Computed values

When Y incorporated on the Zr sublattice adjacent to Y incorporated on the Zr sublattice (Y_Zr–Y_Zr) in baddeleyite (ZrO2) (charge -1, spin 1/2, about C1 symmetry, nucleus: Zr with 7 O at 2.06 to 2.24 Å, 2.12 Å from the atom with the most spin) is calculated with PBEsol on HSE06 geometries (remark: this charge is never the stable one), the e²qQ/h (⁹¹Zr) is -16.8 MHz and the Voronoi spin population of the atom is -0.014 electrons. We ran r2SCAN on HSE06 geometries on Y incorporated on the Zr sublattice (Y_Zr) in ZrHfO4 [Pc] (polar orthorhombic phase, Hf and Zr in alternate (001) planes, charge 0, spin 1/2, about C1 symmetry, nucleus: Zr with 7 O at 1.98 to 2.27 Å, 3.12 Å from the atom with the most spin) (remark: a lower, rearranged state exists) and found that its e²qQ/h (⁹¹Zr) is 26.1 MHz and its Voronoi spin population of the atom is -0.006 electrons.